Simulation summary

r2SCAN predicts that CoFe (110) [Fd-3m, cubic] has a work function of 4.85 eV. r2SCAN gives the (-112) surface of Sc5O7 [P-1] a work function of 1.58 eV. r2SCAN predicts that N2Nb3 (01-12) [R-3c, rhombohedral] has a work function of 3.29 eV. r2SCAN predicts that NTiV (110) [Pmn21, orthorhombic] has a work function of 3.15 eV.